First-principles data

The band of the O-H stretch of weakly hydrogen-bonded OH bonded to Si (the 2nd highest in wavenumber of 3 such; one mode per cell) at the reacting site after the step Hf-O-H* + HfCl4 → Hf-O-HfCl3* + HCl (earlier: HfCl4 binds at O-H and loses Cl as HCl, then H2O replaces the grafted group's Cl with OH, releasing HCl (three times)) on SiO2(101) (α-cristobalite, 4.9 single silanols/nm²) (computational cell 1.6 nm² in area) was studied in rev-vdW-DF2 (remark: such values missed their lab check in r2SCAN+rVV10; the product may have lower forms), where its ω_harm equals 3555 1/cm.